When a Ga atom (bonded to 4 O; 3.66 Å from the defect) at an O vacancy holding one H (charge -1; as H on metal; the missing O was bonded to 2 Ga and 1 Zn; nearest metals Ga at 1.6 Å, Zn at 1.7 Å, Ga at 2.1 Å, Ga at 3.1 Å and Zn at 3.5 Å) in melt-quenched amorphous InGaZnO4 (quench rate 3 K/ps) is calculated with r2SCAN meta-GGA (remark: not checked against measurements; a learned potential made the glass; it may ionize in a larger cell; metals trap two of the electrons, and in HSE06 such forms are almost never as stable as charge +1; without the cell's charged background, about 0.2 eV higher per unit of positive charge; with the core hole its sign may differ), the initial-state gallium 1s core-electron binding energy minus its mean value in the film without defects is -0.01 eV and the Ga 1s BE shift (initial state only, same atom, defective minus pristine) is 0.06 eV.